{"formula": "methylated amorphous SiO2 (a model of SiOCH), with 2.8 Si-CH3 and 1.4 OH per nm²", "case": "reaction O-H* + Ru(dmpd)2 → O-Ru(dmpd)* + Hdmpd (Ru(dmpd)2 = bis(2,4-dimethylpentadienyl)ruthenium), 1.45 nm² cell, gas at 10 Pa", "xc": "transition-state theory on rev-vdW-DF2//r2SCAN+rVV10", "remark": "not checked against measurements; one patch of a glass that a learned potential made; the slab may have a lower form", "−kB d ln k_des/d(1/T) of the gaseous product at 250 °C [eV]": 1.34, "log10(k_des/s⁻¹) of the gaseous product at 250 °C": 6.9}
{"formula": "amorphous HfO2 with 6.7 OH/nm²", "case": "reaction O-H* + APTES → O-Si(OEt)2(C3H8N)* + EtOH (APTES = (3-aminopropyl)triethoxysilane), 1.19 nm² supercell, gas pressure 10 Pa", "xc": "transition-state theory on rev-vdW-DF2//r2SCAN+rVV10", "remark": "not checked against measurements; one patch of a glass that a learned potential made; with estimated vibrations", "−kB d ln k_des/d(1/T) of the gaseous product at 250 °C [eV]": 0.53, "log10(k_des/s⁻¹) of the gaseous product at 250 °C": 11.2}
{"formula": "amorphous Al2O3 with 7.2 OH/nm²", "case": "reaction Mo(CO)6 → Mo(CO)5* + CO at a full inhibitor layer of (dimethylamino)dimethyl(octyl)silane (bound by SiMe2(nOct)(NMe2) + H* → SiC10H23* + C2H7N; 2.7 per nm²), less one molecule per cell,, 1.11 nm² supercell, gas pressure 10 Pa", "xc": "transition-state theory on r2SCAN+rVV10", "remark": "not checked against measurements; one patch of a glass that a learned potential made; the separated products may be too high; the slab has a lower form; with estimated vibrations", "−kB d ln k_des/d(1/T) of the gaseous product at 250 °C [eV]": 0.33, "log10 of the attempt frequency for desorption of the volatile product in s⁻¹ at 250 °C": 15.7, "log10(k_des/s⁻¹) of the gaseous product at 250 °C": 12.5}
{"formula": "amorphous Si3N4, surface groups: 4.3 NH2/nm² + 4.3 NH/nm²", "case": "reaction Ru(tmm)(CO)3 → Ru(tmm)(CO)2* + CO (Ru(tmm)(CO)3 = tricarbonyl(trimethylenemethane)ruthenium) at a full inhibitor layer of HCOOH (bound by HCOOH + NH2* → CHO2* + NH3; 4.3 per nm²), 1.16 nm² supercell, gas pressure 10 Pa", "xc": "transition-state theory on rev-vdW-DF2//r2SCAN+rVV10", "remark": "not checked against measurements; its edge-sharing tetrahedra may be unusually reactive; one patch of a glass that a learned potential made; the slab has a lower form; with estimated vibrations", "−kB d ln k_des/d(1/T) of the gaseous product at 250 °C [eV]": 0.20, "log10(k_des/s⁻¹) of the gaseous product at 250 °C": 12.3}